DFT results

1. bare Ge(100), with buckled dimers (p(2×2)), Cl atom (in Cl3Ti; bonded to Ti, and to Ge of the surface) of the adsorbed product of the step TiCl4 → TiCl3* + Cl*, coverage 0.78 per nm²: r2SCAN+rVV10 (remark: the product may have lower forms) bonded Cl–Ti distance 2.36 angstrom, r(Cl_ads–Ge_surf) 2.45 angstrom, height relative to the topmost heavy atom of the surface before adsorption 1.5 angstrom